{"compound": "Ac2NOCl", "space_group": "P3m1", "method": "r2SCAN meta-GGA", "theoretical VBM–CBM gap [eV]": 2.09}
{"compound": "hexagonal WC", "system": "+3% strain along [11-20], no Poisson relaxation", "method": "r2SCAN meta-GGA", "near-Fermi-level density of states (DOS, window half-width ≈ 0.2 eV) [states/eV per atom]": 0.138, "E_strain [meV/atom]": 19.74, "uniaxial stress (tension positive) [GPa]": 19.67}
{"compound": "CoNi2Hg", "space_group": "P4/mmm", "method": "DFT (PBEsol)", "incompressibility [GPa]": 174}
{"compound": "CrBr2", "space_group": "Cmc2_1", "method": "HSE06+D3", "remark": "not the ground state", "mean atomic volume [Å3/atom]": 28.0}
{"compound": "CdTiO3", "space_group": "I4/mcm", "method": "WC", "remark": "doubtful: it includes the strain energy of another functional's geometry", "E_f [eV atom⁻¹]": -2.36, "lab value": "CdTiO3 (phase not stated): formation enthalpy = -1231 kJ/mol (298 K)"}
{"compound": "Sc6ZrNb", "space_group": "Pmm2", "method": "MACE-MPA-0 (machine-learned potential)", "remark": "without LO-TO splitting", "highest phonon wavenumber at q = 0 (without LO–TO splitting) [1/cm]": 206}
{"compound": "Ru3Ge", "space_group": "Fm-3m", "method": "r2SCAN meta-GGA", "magnetic moment [μB per atom]": 0.78}
{"compound": "AuCuCoSn", "space_group": "Ama2", "method": "DFT (PBEsol)", "E_f [eV atom⁻¹]": 0.03}
{"compound": "Ga2TeSe", "space_group": "P-6m2", "method": "PET-OMat-S+D3(BJ) (machine-learned potential)", "E_f [eV atom⁻¹]": -0.41}
{"compound": "MgHgZn3S5", "space_group": "Imm2", "method": "r2SCAN meta-GGA", "electron effective mass [m₀]": 0.21}
{"compound": "TiVCrN3", "space_group": "P3m1", "method": "DFT (PBEsol)", "mean atomic volume [Å3/atom]": 8.8}
{"compound": "CrTlF6", "space_group": "R-3", "system": "on the lattice of MoTlF6", "method": "PET-OMat-S (machine-learned potential)", "incompressibility [GPa]": 5}